Simulation summary

Compound	Symmetry	System	Functional	Atomic volume [Å^3/atom]
MgCd2Zn2O5	R3m	+2% biaxial strain in the (10-10) plane	r2SCAN+rVV10	14
Hf₂PdH₂	I4/mmm	-	OFR2	12